DFT results

[PBE] FeNi2 [I4/mmm], (001) surface, 5.3 Å film: work function φ = 4.62 eV
[PBEsol] CoNiW2 (110) [Pmmm], slab thickness = 4.3 Å: work function φ = 4.96 eV